First-principles data

| formula | symmetry | functional | result |
|---|---|---|---|
| InBO2 | P4_1 | DFT (r2SCAN) | valence-band separation E_v1 − E_v2 0.35 eV |
| La2Ni4Ga3Al | P-4m2 | DFT (r2SCAN) | N(E_F) 0.73 per eV per atom |
| HfRh4In3 | I4/mmm | DFT (r2SCAN) | volume 16.6 Å³ per atom |
| Pt2Ag3Au4 | C2/m | DFT (r2SCAN) | real relative permittivity (n² − k²) at 633 nm -9.0; imaginary part of the dielectric function at 633 nm 15 |
| Cu2NiO2 | C2/c | r2SCAN+U | nearest-neighbour Cu–O distance 1.84 Å; nearest-neighbour Ni–O distance 1.95 Å |
| Ba2Sr | Cm | DFT (r2SCAN) | volume 63.5 Å³ per atom |
| La2CoNi | Amm2 | DFT (r2SCAN) | stiffness coefficient c44 16.3 GPa; stiffness coefficient c55 13.0 GPa; stiffness coefficient c66 15.5 GPa |
| Ca3Cu2O4Br2 | I4/mmm | r2SCAN+rVV10 | ∂E_g/∂p 0.7 meV/GPa; theoretical band gap volume deformation potential -0.03 eV; theoretical direct band gap deformation potential ∂E_g,dir/∂ln V 0.38 eV; volume dependence of the magnetic moment, ∂ln m/∂ln V 0.09; bulk modulus of elasticity 35.6 GPa |